DFT results

DFT (PBEsol) gives Nb3Ir in No. 223 a highest Gamma-point phonon wavenumber of the calculated cell of 294.9 cm⁻¹, a ν_VRH of 0.303, a longitudinal wave velocity of the polycrystalline aggregate of 5.740 km/s, a transverse wave speed c_T in a polycrystalline solid of 3.051 km/s and a Debye temperature from elastic constants of 397.3 K. Measurements on it find a Debye temperature of 409 K (A15). DFT (LDA) gives vacancy-ordered double perovskite Cs2ZrBr6 in No. 225 a highest Gamma-point phonon wavenumber of the calculated cell of 234.4 cm⁻¹. GAM gives VCr3S6 in R-3 (remark: not the ground state) a highest Gamma-point phonon wavenumber of the calculated cell of 302.7 cm⁻¹ and a maximum local spin moment of 3.314 μB. DFT (r2SCAN) gives Ti3SnO8 in No. 71 a highest Gamma-point phonon wavenumber of the calculated cell of 795.5 cm⁻¹.